DFT results

compound, case, method, remark, decadic logarithm of the rate of uptake on H-terminated Si normalised to that on SiO₂ (250 °C), decadic logarithm of the rate of uptake on H-terminated Si normalised to that on SiO₂ (400 °C), decadic logarithm of the rate of uptake on H-terminated Si normalised to that on SiO₂ (550 °C)
"Si(100)-(2×1), with one H on each dimer atom versus amorphous SiO2 with 4.1 OH per nm²", "initial uptake of MoCl5 after the inhibitor butylphosphonic acid (100 Pa; a full layer wherever it stays), precursor at 10 Pa", transition-state theory on r2SCAN+rVV10 (no better than guessing on published processes), "this method missed its lab check on sticking probabilities; first steps on ideal surfaces, not a film's selectivity; one patch of a glass that a learned potential made; the slab has a lower form; this approach missed its lab check on selectivity; uptake on SiO2 is rough", -0.2, -0.1, 0.0